Computed values

At the the study of adsorption in HSE06 (starting from r2SCAN's structures) level, a (010)-oriented surface of wurtzite-stannite CdCu2SiSe4 shows a DFT-HSE06 adsorption energy of atomic hydrogen of 1.50 eV.
At the the study of adsorption in HSE06 (starting from r2SCAN's structures) level, a (001)-oriented surface of NbCuO3 (C2/m, #12) (slab: large) shows a DFT-HSE06 adsorption energy of atomic hydrogen of -0.05 eV.
According to the study of adsorption in HSE06 (starting from r2SCAN's structures), the (0001) surface of Ti3V2Si3 (P63/mcm) has a DFT-HSE06 adsorption energy of atomic hydrogen of -1.40 eV, an OH adsorption energy (HSE06) of -2.06 eV and a HSE06 adsorption energy difference E_ads(H) − E_ads(OH) of 0.66 eV.
According to the study of adsorption in HSE06 (starting from r2SCAN's structures), a (112)-oriented surface of Ni2PrSi2 (I4/mmm, #139) has a DFT-HSE06 adsorption energy of atomic hydrogen of -0.581 eV.
At the the study of adsorption in HSE06 (starting from r2SCAN+rVV10's structures) level, the (010) surface of CdInBr3 (Pnma) (slab: large) shows a DFT-HSE06 adsorption energy of atomic hydrogen of 1.61 eV.
According to the study of adsorption in HSE06 (starting from r2SCAN's structures), a (0001)-oriented surface of Mn2Ba3O8 (R-3m, #166) has a DFT-HSE06 adsorption energy of atomic hydrogen of -0.59 eV.
At the the study of adsorption in HSE06 (starting from r2SCAN's structures) level, the (11-20) surface of wurtzite ZnS (P63mc) (slab: large) shows a DFT-HSE06 adsorption energy of atomic hydrogen of 1.93 eV.
According to the study of adsorption in HSE06 (starting from r2SCAN+rVV10's structures), a (100)-oriented surface of SnS2C2N2 (P-1, #2) has a DFT-HSE06 adsorption energy of atomic hydrogen of 1.07 eV.